Calculated properties

- GeK₄P₄S₁₂ (C2/c): PBE+D3 lattice constant a 11.892 Å, lattice constant b 7.727 Å, lattice constant c 23.140 Å, cell angle β 99.58 degrees
- bismuth copper oxyselenide (P4/nmm): SCAN lattice constant a 3.907 Å, lattice constant c 9.036 Å; vs measured: a = 3.926, c = 8.925 Å (tetragonal layered, XRD refinement)
- Be2C (Fm-3m): MS2 lattice constant a 4.307 Å; vs measured: a = 4.33 Å (CaF2 type)
- YbAs (Fm-3m): PBE0 lattice constant a 5.877 Å; vs measured: a = 5.698 Å (NaCl type)